Calculated properties

compound & space group & functional & result \\
\hline
BaNiZrS₃ & Cmcm & r2SCAN & reflectance (450 nm) 36 %; reflectance (550 nm) 36 %; reflectance (633 nm) 38 %; reflectance (650 nm) 39 % \\
Gd2CuSi3 & Fmmm & r2SCAN & resistivity times mean free path along worst axis 44.5 ×10⁻¹⁶ Ω m² \\
Cu2GaSe2S & Cc & r2SCAN & nearest neighbours (Cu–S) 2.24 Å; nearest neighbours (Ga–S) 2.28 Å; nearest neighbours (Cu–Se) 2.37 Å \\
Y₆MgZn₅ & Immm & r2SCAN & volume 23.3 Å³/atom \\